DFT results

aqueous cleavage of the Ge-Ge bond of GeH3-GeH3 (a cluster model of germanium) by HF2⁻ with NH4⁺, extra explicit H2O: 3, etchant: 1 mol/L, preassociated, pathway: direct, no adduct by r2SCAN-D4/SMD//B3LYP-D4 (remark: this method missed its lab check) -> G_rel of the reactant complex (RC) at 25 °C, with the infinitely separated reactants set to zero 33.1 kJ mol⁻¹, ΔG(TS) relative to separated reactants (Ge–F formation, Ge–Ge scission, H transfer, 25 °C) 143.7 kJ mol⁻¹, relative free energy of the product complex (PC) at 25 °C, with the sum of the isolated reactants set to zero 34.8 kJ mol⁻¹
zinc-blende GaP (space group F-43m), Sb on Ga's site, charge -1, spin 1/2, about C3v symmetry, nucleus: Ga with 4 P at 2.35 to 2.37 Å, 3.29 Å from the atom with the most spin, mean of 3 alike by PBEsol on HSE06 geometries (remark: the isotropic part lacks core polarization) -> Fermi contact term for ⁶⁹Ga -12.3 MHz, Ga-69 dipolar hyperfine constant A_dip (A∥ = A_iso + 2A_dip) 2.10 MHz
aqueous Y-O scission with HF2⁻ as the etching species (Y(OH)2(H2O)-OY(OH)2(H2O) cluster for Y2O3), extra explicit waters: 3, etchant: 1 M, path: new group binds to the metal first by ωB97M-V/C-PCM//B3LYP-D4 (remark: this method missed its lab check; includes the metal's uptake of water; the metal may hold too few waters; forms with a further bridge, which can be much lower, were left out) -> G_rel of the reactant complex (RC) at 25 °C, with the infinitely separated reactants set to zero -127.6 kJ mol⁻¹, Gibbs free energy of the first transition state (Y-F bond formation) relative to the separated reactants at 25 °C -121.2 kJ mol⁻¹, ΔG of the first intermediate (bond unbroken, new non-aqua ligand on the metal) vs. separated reactants at 25 °C -185.4 kJ mol⁻¹, relative free energy of TS2 at 25 °C (Y-F bond formation, separated reactants taken as zero) -161.0 kJ mol⁻¹, relative free energy of the bond-intact second intermediate bearing a new non-aqua ligand on the metal (25 °C, sum of isolated reactants set to zero) -218.3 kJ mol⁻¹, ΔG(TS3, Y–O cleavage) vs. separated reactants at 25 °C -158.9 kJ mol⁻¹
single Cl atom on suspended graphene containing a hexavacancy (one C6 ring removed) by r2SCAN+rVV10 (remark: barely checked against measurements; a lower site may be missing) -> binding energy Eb at the lowest-energy site (with respect to the isolated atom, positive for binding) 4.08 eV, adsorption energy vs ½ Cl2 at the lowest-energy site -2.79 eV, ΔE vs a pristine-sheet adatom (deepest site) -3.20 eV
H-covered Si(111) with one adatom bound to each topmost Si, etch step (*Si)GeI3 + H2O(g) → *SiH + GeI3(OH)(g) (H2O breaking the last Ge-Si back bond), computational cell spanning 1.15 nm² in the surface plane by rev-vdW-DF2//r2SCAN+rVV10 (remark: r2SCAN+rVV10 missed its lab check on barriers; a lower path may exist; a structure isn't fully relaxed) -> forward barrier from the adsorbed state 2.08 eV, transition state energy ETS referenced to the free reactants 1.84 eV, reverse barrier height measured from the adsorbed product state 1.61 eV, overall barrier height (greatest energy of any state above any preceding one, desorption steps included) 2.08 eV
F⁻-induced Si–N bond scission in SiF3-NHSi(OH)3 (a cluster representing silicon nitride) in water, associative pathway, 3 additional explicit waters, etchant concentration 1 mol/L by LC-ωPBE-D3(BJ)/SMD//B3LYP-D4 (remark: this method missed its lab check; the change with temperature is unreliable; ωB97M-V's Si-N barriers are far below those from measured etch rates) -> log10 of the reaction rate per bond in 1/s from the Eyring equation at 80 °C with 1 M etchant 5.7
wurtzite GaN (space group P63mc), In on Ga's site next to Sn on Ga's site, charge +1, atom: Sn with 4 N at 2.04 to 2.05 Å, part of the defect by PBEsol ΔSCF on r2SCAN geometries (remark: such values missed their lab check, which had only other elements) -> Sn 3d BE shift referenced to the tin-on-gallium defect with charge +1 -0.04 eV
titanium-doped ZrO2 in the polar Pca2_1 phase, Ti on 12.5% of cation sites, in-plane lattice fixed to the polar phase's (111) plane at +2% biaxial strain, most stable orientation of this phase, one Zr28Ti4O64 special quasirandom structure by DFT (PBEsol) (remark: not checked against measurements; the polar phase is strongly distorted; the best-oriented polar phase is strongly distorted) -> relative energy (polar Pca2_1 film = 0) 0.0 meV per formula unit
amorphous indium zinc oxide with an atomic In:Zn ratio of 5:1, O atom (bonded to 3 In and 1 Zn; 2.69 Å from the defect) at interstitial H (charge -1; as H on metal; nearest metals In at 1.9 Å, In at 2.0 Å, Zn at 2.7 Å, In at 3.2 Å and In at 3.4 Å) by r2SCAN meta-GGA (remark: such values missed their lab check; a learned potential made the glass; usually not the lowest form at this charge; the sign means little, as η is near 1) -> nuclear quadrupole coupling constant C_Q of ¹⁷O -1.90 MHz, quadrupole asymmetry parameter η 0.90
platinum interstitial in amorphous MoN, relaxed from the largest voids, site-averaged by PBEsol on r2SCAN geometries (remark: the same calculation in r2SCAN missed its lab check; a learned potential made the glass; other atoms move most in some hops; single hops understate the barrier to diffusion) -> minimum single-hop barrier 1.42 eV
[Ga(C6H4O2)3]3- in aqueous media, octahedral, singlet, ligand bound by 6 phenolic O; ligand, in any protonation state: catecholate by B3LYP-D4/C-PCM with 12 explicit outer waters -> average gallium–phenolic O bond length 2.000 Å, number of H-bonds donated by the solute to the outer waters 0.00, nHB accepted from outer-shell waters 8
P-4m2 GaAlAs2 with 6.8×10²⁰ Zn atoms/cm³ occupying 6.25% of the Ga positions, chemically ordered alloy, periodic neutral impurities, r2SCAN lattice of the undoped host, spin-orbit coupling neglected by HSE06 on r2SCAN geometries (remark: not checked against measurements) -> E_VBM − EF (pristine host, rigid bands, equal hole concentration) 0.188 eV, rigid-band density of states at the Fermi level of the undoped host at the same hole concentration 5.7e+21 per eV per cm³